Formula, Symmetry, Method, Result
rhombohedral B2 In1 O6 Sc1, R-3, GW (G0W0@r2SCAN), theoretical E_g^dir 7.12 eV; quasiparticle renormalization factor Z at the VBM 0.79; renormalisation factor Z at the conduction-band minimum 0.84; theoretical electronic band gap E_g with SOC included 6.81 eV; theoretical lowest direct energy gap with spin–orbit effects 7.11 eV
monoclinic Ba3 Pt2 Sn4, C2/m, DFT (r2SCAN), ρλ along the worst axis 64.8 ×10⁻¹⁶ Ω m²
hexagonal Cu2 In3 La3 Pt1, P-62m, DFT (r2SCAN), ΔE_f -0.64 eV atom⁻¹
orthorhombic Au1 Cu14 Mn1, Amm2, DFT (r2SCAN), average QTAIM atomic volume of Mn 10.8 Å3; average QTAIM atomic volume of Cu 11.8 Å3; average QTAIM atomic volume of Au 17.9 Å3
monoclinic Mn2 Na3 Te4, C2/c, r2SCAN+rVV10, 3d-projected electron count per Mn site in the occupied bands 5.4; occupied Mn 3d band center relative to the Fermi level -3.13 eV; 5s-projected electron count per Te site in the occupied bands 1.8; occupied Te 5s band center relative to the Fermi level -10.65 eV; 5p-projected electron count per Te site in the occupied bands 5.0; occupied Te 5p band center relative to the Fermi level -2.09 eV
cubic N1 O1 Sc6 Sn2, Fm-3m, DFT (r2SCAN), EFG V_zz (Sc) -5.21 ×10²¹ V/m²; electric field gradient asymmetry η at the scandium nucleus 0.00; absolute value of the nuclear quadrupole coupling constant of scandium 27.7 MHz; highest ν_NQR(Sc) 5.94 MHz; EFG V_zz (Sn) 0.00 ×10²¹ V/m²; EFG V_zz (O) 0.00 ×10²¹ V/m²
orthorhombic Mg1 P2 Rb2 Zn1, Ibam, r2SCAN+rVV10, electron DOS mass m_de 0.43 m_e; effective density of states at the conduction band edge at 300 K 7.2e+18 per cm³; ΔE to next CB 0.41 eV; hole effective mass m_h* 0.73 m_e; hole DOS effective mass 2.0 m_e; N_v at 300 K 7e+19 per cm³
monoclinic Li2 Np1 Se4 Sn1, P2/m, r2SCAN shifted to the HSE06 gap, "index of refraction along b at a wavelength of 589 nm 2.91; n (λ = 589 nm, E nearly ⊥ bc) 2.96; refractive index n for 589 nm light polarised at 5° to the c axis 3.03"
tetragonal Au3 Ba2 Bi4 Zn1, P-4m2, r2SCAN+rVV10, ⟨q_Bader⟩(Ba) 1.34 e; ⟨q_Bader⟩(Au) -0.81 e; ⟨q_Bader⟩(Zn) 0.07 e; ⟨q_Bader⟩(Bi) -0.08 e
tetragonal As1 Cl6 Na1 Rb2, I4/m, r2SCAN + spin-orbit coupling, hole-band spin splitting 0.00 meV; valence-band spin-splitting coefficient α 0.00 eV Å; conduction-band spin splitting 0.00 meV; conduction-band spin-splitting coefficient α 0.00 eV Å
monoclinic O4 S1 Sn1, P2₁/c, DFT (r2SCAN), shortest S–O bond length 1.46 Å; shortest Sn–O bond length 2.18 Å
AuInCr4S8, F-43m, DFT (r2SCAN), "dE_g/dP -23.7 meV/GPa; theoretical hydrostatic deformation potential of the gap (dE_g/dlnV) 2.21 eV; theoretical derivative of the smallest direct gap with respect to ln V 2.21 eV; normalized volume derivative of the magnetic moment, (V/M)(dM/dV) 0.42; bulk modulus B 93.3 GPa"
monoclinic F1 O1 Ru1, P2₁/c, DFT (r2SCAN), average QTAIM atomic volume of Ru 12.1 Å3; average QTAIM atomic volume of O 10.4 Å3; average QTAIM atomic volume of F 10.5 Å3
trigonal Ca5 O15 Ta4, P-3c1, DFT (r2SCAN), r2SCAN band gap without spin-orbit coupling 4.22 eV
tetragonal Pb2 Rh1, I4/mcm, DFT (r2SCAN), electronic density of states N(E_F) with SO coupling 0.49 per eV per atom
monoclinic C1 Hf1 Zr1, C2/m, DFT (r2SCAN), ρλ along the worst axis 27.5 ×10⁻¹⁶ Ω m²